First-principles data

1. Sn4Ag (space group P4/nbm): r²SCAN unscreened free-carrier plasma energy ħω_p 6.61 eV, lowest plasmon energy ħω_pl 12.98 eV, plasmonic FOM (−Re ε/Im ε) at 633 nm 1.0, fraction of incident sunlight absorbed by an opaque specimen 21 %, daylight transmission at 10 nm thickness 16 %, width of the hyperbolic frequency range 0.00 eV
2. Sc2Hf2Zr (space group Cmcm): r²SCAN formation energy from the elements 0.07 eV per atom
3. Cd3V4(PO4)6 (space group P-1): r²SCAN+U nearest-neighbour bond length d(P–O) 1.52 Å, nearest-neighbour bond length d(V–O) 1.90 Å, nearest-neighbour bond length d(Cd–O) 2.21 Å
4. GaNpO4(OH)2 (space group P-1): r²SCAN shifted to the HSE06 gap long-wavelength refractive index 2.07, electronic contribution to the dielectric constant 4.28, refractive index n (λ = 589 nm) 2.14, birefringence in the long-wavelength limit 0.391, 589 nm birefringence 0.433, Abbe value 19
5. NpLi3Se4 (space group P2/c): r²SCAN net magnetization 0.00 μB/atom
6. Ga2Gd (space group P6/mmm): r²SCAN NN Ga–Ga separation 2.42 Å, nearest-neighbour bond length d(Gd–Ga) 3.20 Å
7. TlHg2Li3 (space group P4/mmm): r²SCAN (ρλ)_max (worst transport axis) 12.5 ×10⁻¹⁶ Ω m²
8. Cs2LiPuCl6 (space group Fm-3m): r²SCAN+U nearest-neighbour bond length d(Li–Cl) 2.60 Å, nearest-neighbour bond length d(Pu–Cl) 2.72 Å, nearest-neighbour bond length d(Cs–Cl) 3.76 Å
9. YTi2Fe9 (space group R-3m): r²SCAN net magnetization 1.47 μB/atom
10. Ti4Al2ON (space group P-3m1): r²SCAN density of states at the Fermi level 0.61 per eV per atom
11. TaYbBa2O6 (space group I4/m): r²SCAN shifted to the HSE06 gap long-wavelength refractive index 1.87, electronic contribution to the dielectric constant 3.50, refractive index n (λ = 589 nm) 1.89, birefringence in the long-wavelength limit 0.001, 589 nm birefringence 0.001, Abbe value 66
12. Sc5ZrN6 (space group C2/m): r²SCAN mean atomic volume 11.5 Å3/atom
13. C7H13NO2 (space group P-1): r²SCAN+rVV10 me* 3.10 m0
14. AgK2S8O26 (space group P-1): r²SCAN computed direct band gap 1.53 eV
15. ThLa2CaN4 (space group I4/mmm): r²SCAN splitting of the top two valence bands 0.00 eV
16. AuCa2As (space group Fm-3m): r²SCAN shifted to the HSE06 gap α_direct at λ = 589 nm 62 per μm, limiting efficiency of a 0.5-micrometre-thick solar cell based on the direct absorption spectrum 8.6 %
17. In3Bi3S8 (space group R-3m): r²SCAN+rVV10 B0 61 GPa
18. Co2Zr2Si (space group Cmmm): r²SCAN B0 122 GPa
19. PbCs2BrCl3 (space group I4mm): r²SCAN+rVV10 computed band gap 2.86 eV
20. AlFeTb3S7 (space group P6_3): r²SCAN mean Bader charge on terbium atoms 1.98 e, mean Bader charge on iron atoms 1.07 e, mean Bader charge on aluminum atoms 2.36 e, mean Bader charge on sulfur atoms -1.34 e
21. SnFe2MgO6 (space group R3): r²SCAN+U electric field gradient Vzz at Mg 0.53 ×10²¹ V/m², Mg-site field-gradient asymmetry parameter 0.00, abs(CQ) for Mg 2.55 MHz, highest-frequency Mg NQR line 0.766 MHz, electric field gradient Vzz at Sn 3.17 ×10²¹ V/m², Sn-site field-gradient asymmetry parameter 0.00
22. Hf3C2 (space group R-3m): r²SCAN interband contribution to ε2 at 3 eV 13, interband contribution to ε2 at 5 eV 7.7
23. BiFeLa3 (space group Amm2): r²SCAN+rVV10 DOS(EF) (with SOC) 0.65 per eV per atom
24. MnGdB4 (space group Pbam), recoil-free γ-ray resonance absorption by gadolinium-155: r²SCAN isomer shift δ at the Gd site referred to a source embedded in SmPd3 0.48 mm/s, quadrupole coupling eQV_zz at the Gd site -1.74 mm/s, electric field gradient Vzz at Gd -3.95 ×10²¹ V/m², Gd-site field-gradient asymmetry parameter 0.51
25. FeMoBaP2 (space group I-4m2): r²SCAN mean atomic volume 20.1 Å3/atom
26. Ga2GeSb (space group I-42d): r²SCAN+rVV10 interband contribution to ε2 at 0.5 eV 7.5, interband contribution to ε2 at 0.75 eV 3.8, interband contribution to ε2 at 1 eV 7.7, interband contribution to ε2 at 1.25 eV 9.6, interband contribution to ε2 at 1.5 eV 7.1, interband contribution to ε2 at 2 eV 2.9
27. TiBiSbO6 (space group P312): r²SCAN mean Bader charge on bismuth atoms 2.12 e, mean Bader charge on titanium atoms 2.35 e, mean Bader charge on antimony atoms 3.07 e, mean Bader charge on oxygen atoms -1.26 e
28. PbMo3B4O12 (space group C2): r²SCAN+U E_above_hull 53 meV/atom, crystallographic density Dx 5.40 g/cm3, heat of formation with spin-orbit effects included -2.254 eV per atom
29. Au3SrGe3 (space group P2_1/m): r²SCAN (ρλ)_max (worst transport axis) 47.2 ×10⁻¹⁶ Ω m²
30. ZnSr2O3 (space group Pnma): r²SCAN zinc 3d occupation number per atom 9.9, VBM-referenced center of mass of the occupied Zn 3d partial DOS -4.88 eV, oxygen 2p occupation number per atom 5.4, VBM-referenced center of mass of the occupied O 2p partial DOS -1.40 eV
31. BaCu2In (space group P63/mmc): r²SCAN daylight transmission at 10 nm thickness 46 %, width of the hyperbolic frequency range 0.00 eV, average interband ε₂ between 800 and 2500 nm 21
32. CrLaSe3 (space group Pnma): r²SCAN electron effective mass mn* (density of states) 0.70 m0, effective DOS Nc (T = 300 K) 1.5e+19 cm^-3, ΔE to next CB (same spin) 0.27 eV, effective mass of holes 0.46 m0, density-of-states mass md* for holes 0.55 m0, hole effective density of states (Nv) at 300 K 1e+19 cm^-3